First-principles data

| crystal | symmetry | case | functional | result | measured |
|---|---|---|---|---|---|
| CuSi26C27 | F-43m | - | r2SCAN meta-GGA | density 3.31 g/cm³; energy above competing phases 84 meV/atom; cohesive energy 6.33 eV/atom | - |
| Y3InN | Cmcm | - | r2SCAN meta-GGA | density 5.73 g/cm³; energy above competing phases 110 meV/atom; cohesive energy 4.98 eV/atom; states at Fermi level 0.39 per eV per atom | - |
| trigonal TiTeS | P-3m1, no. 164 | - | r2SCAN+rVV10 | density 4.83 g/cm³; cohesive energy 4.68 eV/atom; states at Fermi level 0.293 per eV per atom | - |
| monoclinic Bi2MnScO6 | C2/c, no. 15 | - | r2SCAN meta-GGA | density 7.83 g/cm³; energy above competing phases 42 meV/atom; cohesive energy 4.99 eV/atom | - |
| orthorhombic YFe | Cmcm, no. 63 | - | r2SCAN meta-GGA | density 5.45 g/cm³; energy above competing phases 126 meV/atom; cohesive energy 4.28 eV/atom; states at Fermi level 0.75 per eV per atom | - |
| carbon dioxide phase I | - | no spin | r2SCAN+rVV10 | density 1.81 g/cm³; cohesive energy 5.85 eV/atom | CO2 (solid, Pa-3): density 1.56 g/cm³ (solid) |
| orthorhombic Sc4S3 | Cmcm, no. 63 | - | r2SCAN meta-GGA | density 3.55 g/cm³; energy above competing phases 102 meV/atom; cohesive energy 5.29 eV/atom; states at Fermi level 0.47 per eV per atom | - |
| orthorhombic Sr3Hf2O7 | Ccce, no. 68 | - | r2SCAN meta-GGA | density 6.96 g/cm³; energy above competing phases 11 meV/atom; cohesive energy 6.69 eV/atom | - |
| PrIr2Zn4 | P42/mnm | - | r2SCAN+rVV10 | density 11.09 g/cm³; energy above competing phases 51 meV/atom; states at Fermi level 0.38 per eV per atom | - |
| tetragonal Cd5OS4 | I-4m2, no. 119 | - | r2SCAN+rVV10 | density 5.14 g/cm³; energy above competing phases 53 meV/atom; cohesive energy 3.02 eV/atom | - |
| Li4Sn3S8 | R-3m | - | r2SCAN meta-GGA | density 3.49 g/cm³; energy above competing phases 13 meV/atom; cohesive energy 3.58 eV/atom | - |
| CaCe2PN5 | I4/mcm | - | r2SCAN meta-GGA | density 5.98 g/cm³; energy above competing phases 25 meV/atom; cohesive energy 5.56 eV/atom | - |
| monoclinic Sr2GaRuO6 | C2/m, no. 12 | - | r2SCAN meta-GGA | density 6.18 g/cm³; energy above competing phases -18 meV/atom; cohesive energy 5.27 eV/atom | - |
| rhombohedral Zr4C3N | R-3m, no. 166 | - | OFR2 | density 6.76 g/cm³; states at Fermi level 0.16 per eV per atom | - |
| Ni3P2 | C2/m | - | r2SCAN meta-GGA | density 6.76 g/cm³; energy above competing phases 73 meV/atom; cohesive energy 4.59 eV/atom; states at Fermi level 0.44 per eV per atom | - |
| hexagonal Y6MnTe2 | P-62m, no. 189 | - | r2SCAN meta-GGA | density 5.58 g/cm³; energy above competing phases 7 meV/atom; cohesive energy 4.32 eV/atom; states at Fermi level 0.55 per eV per atom | - |
| monoclinic Ca6Cu2Sn7 | C2/m, no. 12 | - | r2SCAN meta-GGA | density 4.98 g/cm³; energy above competing phases -5 meV/atom; cohesive energy 3.49 eV/atom; states at Fermi level 0.27 per eV per atom | - |
| Pd2AuBi | Pmma | - | r2SCAN+rVV10 | density 14.25 g/cm³; cohesive energy 3.98 eV/atom; states at Fermi level 0.31 per eV per atom | - |
| tetragonal TiRh4 | I4/m, no. 87 | - | r2SCAN meta-GGA | density 10.92 g/cm³; energy above competing phases 74 meV/atom; cohesive energy 5.76 eV/atom; states at Fermi level 0.66 per eV per atom | - |
| tetragonal BaRh2Ge2 | I4/mmm, no. 139 | - | r2SCAN meta-GGA | density 7.58 g/cm³; energy above competing phases -102 meV/atom; cohesive energy 4.96 eV/atom; states at Fermi level 0.22 per eV per atom | - |
| D019 Fe3Ga | P63/mmc, no. 194 | - | r2SCAN meta-GGA | density 8.07 g/cm³; energy above competing phases 38 meV/atom; cohesive energy 4.30 eV/atom; states at Fermi level 0.49 per eV per atom | - |
| tetragonal NiZnGa4 | I4/mcm, no. 140 | - | r2SCAN meta-GGA | density 7.31 g/cm³; energy above competing phases 34 meV/atom; cohesive energy 3.07 eV/atom; states at Fermi level 0.32 per eV per atom | - |
| tetragonal ScSnO | P4/nmm, no. 129 | - | DFT (PBEsol) | density 5.83 g/cm³; energy above competing phases 77 meV/atom; states at Fermi level 0.25 per eV per atom | - |
| monoclinic PbY2Te4 | P2/m, no. 10 | - | r2SCAN+rVV10 | density 6.02 g/cm³; energy above competing phases 35 meV/atom; cohesive energy 4.42 eV/atom | - |
| orthorhombic MnNi5 | Cmmm, no. 65 | - | r2SCAN meta-GGA | density 8.78 g/cm³; energy above competing phases 7 meV/atom; cohesive energy 4.53 eV/atom; states at Fermi level 0.63 per eV per atom | - |
| orthorhombic YNiSi | Pnma, no. 62 | - | r2SCAN meta-GGA | density 5.73 g/cm³; energy above competing phases 9 meV/atom; cohesive energy 5.31 eV/atom; states at Fermi level 0.55 per eV per atom | - |
| orthorhombic Ni3IrGe2 | Pmc21, no. 26 | - | r2SCAN meta-GGA | density 11.48 g/cm³; energy above competing phases 32 meV/atom; cohesive energy 5.05 eV/atom; states at Fermi level 0.30 per eV per atom | - |
| cubic FeSi26C27 | F-43m, no. 216 | - | r2SCAN meta-GGA | density 3.29 g/cm³; energy above competing phases 60 meV/atom; cohesive energy 6.37 eV/atom; states at Fermi level 0.11 per eV per atom | - |
| Ba2CuScO4 | P4/mmm | - | r2SCAN meta-GGA | density 5.47 g/cm³; energy above competing phases -40 meV/atom; cohesive energy 5.70 eV/atom | - |
| Mn6Co5Ga | Cm | - | r2SCAN meta-GGA | density 8.05 g/cm³; energy above competing phases 37 meV/atom; cohesive energy 4.00 eV/atom; states at Fermi level 0.41 per eV per atom | - |
| cubic ordered Ni2Zr0.125Ti0.875O4 | P-43m, no. 215 | - | HSE06 hybrid DFT | density 5.33 g/cm³; energy above competing phases 14 meV/atom | - |
| Nb4VZnSb2 | I4/mcm | - | r2SCAN meta-GGA | density 8.60 g/cm³; energy above competing phases 31 meV/atom; cohesive energy 4.91 eV/atom; states at Fermi level 0.51 per eV per atom | - |